| Compound | Symmetry | System | Functional | Remark | ΔE_sub [eV] |
|---|---|---|---|---|---|
| CoNi2Cu | P4/mmm | Pd substituting for Cu, 1 in 8 | r2SCAN | - | 0.0 |
| SrRh6Sb3As | P-6m2, no. 187 | Pt substituting for Rh (Pt(Rh)) (11-fold site), sublattice concentration 1/18 | r2SCAN+rVV10 | - | 0.4 |
| MnFe | P-6m2, no. 187 | Al substituting for Fe (Al(Fe)), sublattice concentration 1/18 | r2SCAN | - | -0.7 |
| Ga8TeSe3S4 | P1, no. 1 | P substituting for Se (P(Se)) (site 2 of 3), sublattice concentration 1/6 | r2SCAN+D3(BJ) | - | 1.6 |
| Lu3Au3Sb4 | I-43d, no. 220 | As substituting for Sb (As(Sb)), sublattice concentration 1/16 | r2SCAN+D4 | - | 0.0 |
| MnAl12 | Im-3, no. 204 | Ta substituting for Mn (Ta(Mn)), sublattice concentration 1/4 | WC | doubtful: it includes the strain energy of another functional's geometry | 0.5 |
| cubic La2O3 | Ia-3 | Sr substituting for La (site 1 of 2), 1 in 16 | r2SCAN | - | 4.2 |
| PbSnSSe | Cm, no. 8 | As substituting for Se (As(Se)) (next to 2 Pb and 3 Sn), sublattice concentration 1/6 | r2SCAN+rVV10 | - | 1.6 |